## monoclinic gallium sesquisulfide [Cc, No. 9], Au_{Ga} defect (site 1 of 2), 1-in-24 replacement
r2SCAN+SOC results
remark: doubtful: it includes the strain energy of another functional's geometry
substitutional energy: 3.54 eV

## orthorhombic beryllium silicon nitride [Pna2_1, No. 33], Pt_{Be} defect, 1-in-8 replacement
r2SCAN-L results
remark: doubtful: it includes the strain energy of another functional's geometry
substitutional energy: 7.54 eV

## Ni6Zn2N [P4/mmm], In substituting for Zn, 1 in 8
DFT-HSE06 results
substitutional energy: 0.11 eV

## CGaMo2 MAX phase, Sb_{Mo} defect, 1-in-16 replacement
PET-MAD-S 1.6 (machine-learned potential) results
substitutional energy: 3.30 eV

## CsCl-type CoTi, Pd_{Ti} defect, 1-in-16 replacement
MACE-MPA-0 (machine-learned potential) results
substitutional energy: -0.28 eV

## tetragonal tungstic oxide [P4/nmm, No. 129], Te_{W} defect, 1-in-8 replacement
r2SCAN-L results
substitutional energy: 6.00 eV

## GaMg4Rh [I4/mcm, No. 140], Zn_{Ga} defect, 1-in-4 replacement
DFT-r2SCAN results
remark: doubtful
substitutional energy: 0.33 eV

## Al4Co2NiRu [C2, No. 5], Cu_{Ni} defect, 1-in-4 replacement
DFT-r2SCAN results
remark: doubtful: it includes the strain energy of another functional's geometry
substitutional energy: 0.94 eV